Calculated properties

At the DFT-LDA level, wurtzite ZnO with zirconium substituted on 4.17% of cation sites and a compensating cation-vacancy concentration of 4.17% of cation sites (cell relaxed to zero stress, single Zn44Zr2O48 SQS, all units switched together via the layered hexagonal phase) (remark: the same calculation in r2SCAN+rVV10 missed its lab check; real films switch at far lower fields) shows an intrinsic coercive field from the maximum slope of the switching path, forward of 13.6 MV/cm and an intrinsic Ec from the steepest slope of the path (backward) of 13.4 MV/cm.
According to r2SCAN+rVV10, (Mg, Zr)-codoped w-AlN with Mg on 16.7% and Zr on 16.7% of cation sites (0% biaxially strained (0001) film, disorder represented by a single Al32Mg8Zr8N48 SQS, concerted polarization flip through the flat-layered hexagonal structure) (remark: this method missed its lab check; real films switch at far lower fields) has an intrinsic coercive field from the maximum slope of the switching path, forward of 24.0 MV/cm and an intrinsic Ec from the steepest slope of the path (backward) of 23.4 MV/cm.
According to DFT-LDA, vacancy-compensated Gd-doped Pca2₁ HfO2, Gd on 6.25% of cation sites and vacancies on 1.56% of O sites ((111) layer under equibiaxial strain of +2%, one Hf30Gd2O63 special quasi-random cell, domain-wall-free switching through Pbcm with oxygen displaced across the cation layers) (remark: the same calculation in r2SCAN+rVV10 missed its lab check; real films switch at far lower fields) has an intrinsic coercive field from the maximum slope of the switching path, forward of 20.8 MV/cm and an intrinsic Ec from the steepest slope of the path (backward) of 19.8 MV/cm.
At the r2SCAN+rVV10 level, wurtzite ZnO with Cd on 25% of the cation sites ((0001) film at 0% biaxial strain, one quasi-random Zn36Cd12O48 cell, uniform polarization reversal through the layered hexagonal structure) (remark: this method missed its lab check; real films switch at far lower fields) shows an intrinsic coercive field from the maximum slope of the switching path, forward of 34.9 MV/cm and an intrinsic Ec from the steepest slope of the path (backward) of 33.1 MV/cm.
At the DFT-LDA level, (Mg, Mo)-codoped w-AlN with Mg on 6.25% and Mo on 2.08% of cation sites (cell relaxed to zero stress, single Al44Mg3MoN48 SQS, all units switched together via the layered hexagonal phase) (remark: the same calculation in r2SCAN+rVV10 missed its lab check; real films switch at far lower fields) shows an intrinsic coercive field from the maximum slope of the switching path, forward of 21.8 MV/cm and an intrinsic Ec from the steepest slope of the path (backward) of 23.0 MV/cm.
At the r2SCAN meta-GGA level, Pca2₁ HfO2 with 12.5% Ce on the cation sites ((111) film, +2% biaxial strain, Hf28Ce4O64 SQS cell, homogeneous polarization switching with polar and spacer layers interchanged) (remark: the same calculation in r2SCAN+rVV10 missed its lab check; another path to the same state is lower; real films switch at far lower fields) shows an intrinsic coercive field from the maximum slope of the switching path, forward of 9.1 MV/cm and an intrinsic Ec from the steepest slope of the path (backward) of 8.5 MV/cm.
At the DFT-LDA level, (Zn, Hf)-codoped w-AlN with Zn on 8.33% and Hf on 8.33% of cation sites (+3% biaxially strained (0001) film, disorder represented by a single Al40Zn4Hf4N48 SQS, concerted polarization flip through the flat-layered hexagonal structure) (remark: the same calculation in r2SCAN+rVV10 missed its lab check; real films switch at far lower fields) shows an intrinsic coercive field from the maximum slope of the switching path, forward of 15.8 MV/cm and an intrinsic Ec from the steepest slope of the path (backward) of 16.2 MV/cm.
At the DFT-LDA level, Pca2₁ ZrO2 with 6.25% Sc on cation sites and 3.12% Cl on anion sites (zero external stress, one special quasi-random Zr30Sc2O62Cl2 cell, domain-wall-free switching with interchange of the spacer and polar layers) (remark: the same calculation in r2SCAN+rVV10 missed its lab check; real films switch at far lower fields) shows an intrinsic coercive field from the maximum slope of the switching path, forward of 11.7 MV/cm and an intrinsic Ec from the steepest slope of the path (backward) of 2.8 MV/cm.
According to r2SCAN+rVV10, (Zn, Hf)-codoped w-GaN with Zn on 8.33% and Hf on 8.33% of cation sites (0% biaxially strained (0001) film, disorder represented by a single Ga40Zn4Hf4N48 SQS, concerted polarization flip through the flat-layered hexagonal structure) (remark: this method missed its lab check; real films switch at far lower fields) has an intrinsic coercive field from the maximum slope of the switching path, forward of 37.0 MV/cm and an intrinsic Ec from the steepest slope of the path (backward) of 36.7 MV/cm.
According to DFT-LDA, wurtzite ZnO alloyed with Be at 8.33% of the cation sites (+2% biaxially strained (0001) film, disorder represented by a single Zn44Be4O48 SQS, concerted polarization flip through the flat-layered hexagonal structure) (remark: the same calculation in r2SCAN+rVV10 missed its lab check; real films switch at far lower fields) has an intrinsic coercive field from the maximum slope of the switching path, forward of 23.8 MV/cm and an intrinsic Ec from the steepest slope of the path (backward) of 23.8 MV/cm.
According to r2SCAN+rVV10, wurtzite GaN with Mg on 16.7% of the cation sites and Zr on 16.7% of the cation sites ((0001) film at 0% biaxial strain, one quasi-random Ga32Mg8Zr8N48 cell, uniform polarization reversal through the layered hexagonal structure) (remark: this method missed its lab check; real films switch at far lower fields) has an intrinsic coercive field from the maximum slope of the switching path, forward of 27.2 MV/cm and an intrinsic Ec from the steepest slope of the path (backward) of 27.3 MV/cm.
At the DFT-LDA level, La- and Ta-codoped o-Hf0.5Zr0.5O2 (Pca2₁), La at 6.25% and Ta at 6.25% of the cation sublattice ((001) layer under equibiaxial strain of +2%, one Hf14Zr14La2Ta2O64 special quasi-random cell, domain-wall-free switching through Pbcm with oxygen displaced across the cation layers) (remark: the same calculation in r2SCAN+rVV10 missed its lab check; real films switch at far lower fields) shows an intrinsic coercive field from the maximum slope of the switching path, forward of 15.1 MV/cm and an intrinsic Ec from the steepest slope of the path (backward) of 15.2 MV/cm.
At the r2SCAN meta-GGA level, polar orthorhombic (Pca21) HfO2 with Ti on 12.5% of the cation sites ((001) film at -2% biaxial strain, one quasi-random Hf28Ti4O64 cell, uniform polarization reversal with oxygen crossing the cation planes, through Pbcm) (remark: the same calculation in r2SCAN+rVV10 missed its lab check; real films switch at far lower fields) shows an intrinsic coercive field from the maximum slope of the switching path, forward of 15.6 MV/cm and an intrinsic Ec from the steepest slope of the path (backward) of 15.2 MV/cm.
According to GGA-PBEsol, Pca2₁ ZrO2 with 12.5% Ce on the cation sites ((111) layer under equibiaxial strain of -2%, one Zr28Ce4O64 special quasi-random cell, domain-wall-free switching through Pbcm with oxygen displaced across the cation layers) (remark: the same calculation in r2SCAN+rVV10 missed its lab check; real films switch at far lower fields) has an intrinsic coercive field from the maximum slope of the switching path, forward of 12.9 MV/cm and an intrinsic Ec from the steepest slope of the path (backward) of 12.3 MV/cm.
At the GGA-PBEsol level, vacancy-compensated Ga-doped Pca2₁ ZrO2, Ga on 6.25% of cation sites and vacancies on 1.56% of O sites ((111) layer under equibiaxial strain of -1%, one Zr30Ga2O63 special quasi-random cell, domain-wall-free switching through Pbcm with oxygen displaced across the cation layers) (remark: the same calculation in r2SCAN+rVV10 missed its lab check; the polar phase is strongly distorted; real films switch at far lower fields) shows an intrinsic coercive field from the maximum slope of the switching path, forward of 14.7 MV/cm and an intrinsic Ec from the steepest slope of the path (backward) of 12.9 MV/cm.